TaRh2Al in P4/mmm
functional: PET-MAD-S 1.6 (machine-learned potential)
remark: without LO-TO splitting
highest optical phonon frequency at Γ: 333 cm-1

KGaSn in P6_3/mmc
functional: DFT (LDA)
formation enthalpy: -0.23 eV/atom

In4N3As in P3m1
functional: DFT (r2SCAN)
remark: doubtful: the k-mesh, or the interpolation on it, may be too coarse
shortest In–X distance (X in the first shell): 2.151 Å
longest center-to-vertex distance in the In coordination polyhedron: 2.222 Å

BaNiSn3 in I4mm, +1% biaxial strain in the (001) plane
functional: DFT-PBEsol
D(E) averaged from about 0.2 eV below to about 0.2 eV above EF: 0.382 states/eV per atom
elastic strain energy: 2.026 meV atom⁻¹
average in-plane stress (σxx + σyy)/2 (tensile > 0): 1.162 GPa

Fe4Pd5 in I4/mmm
functional: DFT-PBEsol
remark: without LO-TO splitting
highest optical phonon frequency at Γ: 240 cm-1

ε-FeSi-type nickel monosilicide, +2.4% uniaxial strain along [111], other dimensions held
functional: TASK
calculated energy gap: 0.00 eV
expt.: unstrained NiSi (Pnma): band gap = 0 eV (metallic, no gap)

Mn2W in I4/mmm
functional: DFT (r2SCAN)
ρ_calc: 11.50 g/cm³
average nearest-neighbor distance: 2.619 Å
mean nearest-neighbour (NN) distance of tungsten for a coordination number of 14: 2.811 Å

MoIr5 in Cmmm
functional: GAM
θD^el: 451.5 K

ordered AgBiS1.5Se0.5 in C2, on the lattice of Ag2Tl2S3Se
functional: TPSSh
calculated energy gap: 0.96 eV

SrN3Cl in P21/m
functional: DFT (r2SCAN)
calculated energy gap: 4.71 eV

ordered Ta0.5Nb0.5As0.25P0.75 in Pmm2
functional: PET-OMat-S (machine-learned potential)
V/N: 16.5 Å3/atom

LiO4Cl in I-42m
functional: MS2
formation enthalpy: -0.58 eV/atom
expt.: LiO4Cl (Pnma): formation enthalpy = -380.7 kJ/mol, or -0.6576 eV/atom (298 K)

ZrIrGa5 in P4/mmm
functional: DFT (r2SCAN)
a: 4.221 Å
c lattice constant: 6.684 Å
ρ_calc: 8.813 g/cm³
average nearest-neighbor distance: 2.623 Å

Rb2ZrCl6 (rubidium hexachlorozirconate) in R-3, +3.6% biaxial strain in the (11-20) plane
functional: vdW-DF-cx
remark: doubtful
elastic strain energy: 7.822 meV atom⁻¹
average in-plane stress (σxx + σyy)/2 (tensile > 0): 1.173 GPa

AgAlSnSe4 in I-4
functional: PET-OMat-S+D3(BJ) (machine-learned potential)
V/N: 26.4 Å3/atom

TaNb2Mo in Immm, on the lattice of HfNb2Mo
functional: r²SCAN+SOC
D(E) averaged from about 0.2 eV below to about 0.2 eV above EF: 0.964 states/eV per atom
mean Fermi speed: 4.422 10⁵ m/s